DFT results

Within GGA-PBEsol, Nb$_4$AsP$_3$ (C2) is found to have a density of states within about 0.4 eV of the Fermi level of 0.263 states/eV per atom.
orthorhombic magnesium silicon nitride (Pna2$_1$) (biaxially strained by -3% in the (100) plane) was studied in GGA-PBE, where its electron effective mass equals 0.36 m_e.